Calculated properties

At the PBEsol level, Al-site Zn in Pd3Al (P4/mbm, no. 127) (1-in-8 replacement) shows a density of states within about 0.4 eV of the Fermi level of 0.680 states/eV per atom.
According to PBEsol, Au5Ag6Sn (Immm, no. 71) has a density of states within about 0.4 eV of the Fermi level of 0.287 states/eV per atom.
At the HSE06 level, CuPS (Pnma) shows a density of states within about 0.4 eV of the Fermi level of 0.015 states/eV per atom.
At the PBEsol level, TaNbCo3Al3 (P4mm) shows a density of states within about 0.4 eV of the Fermi level of 0.825 states/eV per atom, a spin polarisation near the Fermi level of 1.45 % and a largest spin moment on one atom of 0.142 μB.
At the LDA level, MgFe6P4 (P-6m2, no. 187) shows a density of states within about 0.4 eV of the Fermi level of 1.054 states/eV per atom.
At the r²SCAN level, Co5Pd4Ni3 (Cm) shows a density of states within about 0.4 eV of the Fermi level of 0.953 states/eV per atom, a spin polarisation near the Fermi level of -72.68 % and a largest spin moment on one atom of 2.078 μB.
At the PBEsol level, Ge-site Zn in La3Al4Ge2 (C2/m, no. 12) (1-in-6 replacement) shows a density of states within about 0.4 eV of the Fermi level of 0.495 states/eV per atom.
At the r2SCAN+SOC level, neutral antisite Ta on the Ti sublattice in Ti2Ta5Nb (I4/mmm, no. 139) (32 atoms per supercell) shows a density of states within about 0.4 eV of the Fermi level of 1.416 states/eV per atom.
At the HSE06 level, neutral N in an interstitial position in NbVB (I4/mmm, no. 139) (30 atoms per supercell) shows a density of states within about 0.4 eV of the Fermi level of 0.273 states/eV per atom.
At the r2SCAN+D3(BJ)-ATM level, a neutral native Cs interstitial in Cs2NaVI6 (P-3m1, no. 164) (30 atoms per supercell) (remark: doubtful: the cells may be in different spin or electronic states, so their differences needn't come from the stated change) shows a density of states within about 0.4 eV of the Fermi level of 0.178 states/eV per atom.
According to PBEsol, Ta2Co3Si (P63/mmc) has a density of states within about 0.4 eV of the Fermi level of 1.002 states/eV per atom.
At the r²SCAN level, HfZrCo2Ni2In2 (P-4m2, no. 115) shows a density of states within about 0.4 eV of the Fermi level of 0.288 states/eV per atom, a spin polarisation near the Fermi level of 34.63 %, a largest spin moment on one atom of 1.583 μB and an energy of mixing from HfCoNiIn and ZrCoNiIn in the F-43m structure of 0.156 meV/atom.